crystal, space group, theory, "relative change in magnetic moment per unit volumetric strain, (dM/M)/(dV/V)", bulk modulus [GPa]
TiNiB3, "Cmcm, no. 63", r2SCAN meta-GGA, 2.26, 257
Bi14WO24, I4/m, r2SCAN meta-GGA, 0.87, 52.6